We ran r2SCAN on an O atom (bonded to 2 Ga and 1 Zn; 2.45 Å from the defect) at interstitial H (charge -1; as a hydroxyl; nearest metals Ga at 2.4 Å, Ga at 2.4 Å, Ga at 2.5 Å, Ga at 2.5 Å and Ga at 2.6 Å) in amorphous gallium-zinc oxide (2:1 Ga:Zn) (remark: such values missed their lab check; a learned potential made the glass; metals trap two of the electrons, and in HSE06 such forms are almost never as stable as charge +1) and found that its C_Q(¹⁷O) is 5.86 MHz and its EFG asymmetry parameter η is 0.69.
When an O atom (bonded to 1 In and 2 Ga; 2.86 Å from the defect) at an O vacancy holding two H (charge 0; as two H on metals; the missing O was bonded to 1 In, 1 Ga and 1 Zn; nearest metals Zn at 2.1 Å, In at 2.1 Å, Zn at 2.7 Å, Ga at 3.0 Å and Ga at 3.1 Å) in amorphous InGaZnO4 (cooled at 3 K/ps) is calculated with LAK on r2SCAN geometries (remark: such values missed their lab check; a learned potential made the glass; the sign means little, as η is near 1), the C_Q(¹⁷O) is 3.38 MHz.